{"formula": "ordered PbSe0.5Te0.5", "sg": "P4/nmm", "case": "+1.6% biaxial strain parallel to (001)", "xc": "HISS", "remark": "without LO-TO splitting", "highest-frequency Γ mode without LO–TO splitting [cm^-1]": 130}
{"formula": "NbRhCu4", "sg": "F-43m", "xc": "PBEsol", "remark": "without LO-TO splitting", "highest-frequency Γ mode without LO–TO splitting [cm^-1]": 396}